DFT results

SevenNet-0 (machine-learned potential) gives La₁₀Ag₈LiZn (I4/mmm, No. 139) a bulk modulus of 47 GPa.
HSE12 predicts that CsRb₂Au₃Sb₂ (R3̄m, No. 166) has a calculated band gap of 1.8 eV.
PBEsol gives In2Cu3SnSb3 (Cm) a volume of 22 Å³ per atom.
r2SCAN predicts that TaTiC (R3m) has a volume of 14 Å³ per atom.